DFT results

When Pb8S5Se3 (Cm) (Cm order with 42% unlike pairs) is calculated with PET-OMat-S (machine-learned potential), the shear modulus (Hill average) is 24.60 GPa, the Young's modulus (Hill average) is 63.01 GPa, the Poisson's ratio (Hill average) is 0.281, the longitudinal speed of sound in a polycrystal is 3.265 km/s, the transverse speed of sound in a polycrystal is 1.803 km/s and the elastic Debye temperature is 196.5 K.

When Sr₂NbO₄ (No. 139) is calculated with MACE-MPA-0 (machine-learned potential), the shear modulus (Hill average) is 50.97 GPa, the Young's modulus (Hill average) is 133.6 GPa, the elastic constant C11 is 226.7 GPa, the elastic constant C12 is 45.35 GPa, the elastic constant C13 is 78.87 GPa and the elastic constant C33 is 201.0 GPa.

When Sr₂PdH₄ (No. 139) is calculated with SevenNet-l3i5+D3(BJ) (machine-learned potential), the shear modulus (Hill average) is 18.73 GPa, the Young's modulus (Hill average) is 47.58 GPa, the elastic constant C11 is 63.08 GPa, the elastic constant C12 is 20.09 GPa, the elastic constant C13 is 22.30 GPa and the elastic constant C33 is 55.25 GPa.

We ran PBEsol on MgLa₂O₄ (No. 64) and found that its shear modulus (Hill average) is 75.67 GPa, its Young's modulus (Hill average) is 190.1 GPa, its Poisson's ratio (Hill average) is 0.256, its longitudinal speed of sound in a polycrystal is 5.991 km/s and its transverse speed of sound in a polycrystal is 3.431 km/s.

When NaBa2O6I (Fm-3m) is calculated with WC, the shear modulus (Hill average) is 50.86 GPa, the Young's modulus (Hill average) is 127.0 GPa, the elastic constant C11 is 158.5 GPa, the elastic constant C12 is 46.83 GPa and the elastic constant C44 is 47.79 GPa.

When MgDy₂S₃ (No. 164) is calculated with PET-OMat-S (machine-learned potential), the shear modulus (Hill average) is 41.46 GPa, the Young's modulus (Hill average) is 106.7 GPa, the elastic constant C11 is 130.5 GPa, the elastic constant C12 is 56.20 GPa, the elastic constant C13 is 62.64 GPa and the elastic constant C33 is 127.4 GPa.

We ran HSE06 on Ti2InTe4 (P2/m) and found that its shear modulus (Hill average) is 17.30 GPa, its Young's modulus (Hill average) is 43.06 GPa, its Poisson's ratio (Hill average) is 0.244, its longitudinal speed of sound in a polycrystal is 3.034 km/s, its transverse speed of sound in a polycrystal is 1.764 km/s and its elastic Debye temperature is 186.0 K.

We ran PET-OMat-S (machine-learned potential) on Zr₂Co₃NiSi₄ (No. 115) and found that its shear modulus (Hill average) is 88.92 GPa, its Young's modulus (Hill average) is 227.2 GPa, its elastic constant C11 is 265.0 GPa, its elastic constant C12 is 115.5 GPa, its elastic constant C13 is 123.0 GPa and its elastic constant C33 is 278.6 GPa.

We ran SevenNet-l3i5 (machine-learned potential) on Lu₃NiGa₂Al₃ (No. 189) and found that its shear modulus (Hill average) is 35.10 GPa, its Young's modulus (Hill average) is 92.99 GPa, its elastic constant C11 is 131.9 GPa, its elastic constant C12 is 70.48 GPa, its elastic constant C13 is 68.42 GPa and its elastic constant C33 is 118.0 GPa.

When GaAlAsSb (No. 156) (constrained to the GaAlPSb lattice) is calculated with PBEsol, the shear modulus (Hill average) is 31.98 GPa, the Young's modulus (Hill average) is 83.91 GPa, the elastic constant C11 is 117.8 GPa, the elastic constant C12 is 54.55 GPa, the elastic constant C13 is 43.17 GPa and the elastic constant C33 is 153.0 GPa.

We ran r2SCAN+rVV10 on ZnCoTe₂ (No. 115) and found that its shear modulus (Hill average) is 13.27 GPa, its Young's modulus (Hill average) is 33.10 GPa, its highest zone-centre vibration of the computed cell is 225.5 cm⁻¹, its largest spin moment on one atom is 2.184 μB and its Poisson's ratio (Hill average) is 0.247.

We ran PET-OMat-S (machine-learned potential) on Ti₃VC₂P₂ (No. 164) and found that its shear modulus (Hill average) is 129.3 GPa, its Young's modulus (Hill average) is 315.7 GPa, its highest zone-centre vibration of the computed cell is 594.2 cm⁻¹, its energy relative to the P3m1 order is 0.131 meV/atom, its Poisson's ratio (Hill average) is 0.221 and its longitudinal speed of sound in a polycrystal is 8.694 km/s.